First-principles data

| Crystal | Symmetry | Case | experiment | Method | Remark | Result |
|---|---|---|---|---|---|---|
| trigonal SbAlAs$_{2}$ | P3m1, no. 156 | - | - | PBE | - | volume 27.3 Å³/atom |
| Bi-V | - | - | - | PBEsol | - | density of states within about 0.2 eV of the Fermi level 0.643 states/eV per atom; mean Fermi velocity 13.83 10⁵ m/s |
| Ge | Ia-3 | at 4 GPa | Ge (diamond, Fd-3m) at ambient pressure: highest zone-centre phonon 300.7 cm⁻¹ (single crystal, 298 K, Raman scattering) | GFN1-xTB (tight binding) | without LO-TO splitting | highest zone-center phonon 232 cm-1 |
| orthorhombic K$_{4}$Ag$_{2}$AsBi | Amm2, no. 38 | - | - | HSE06@PBE | - | calculated band gap 1.62 eV |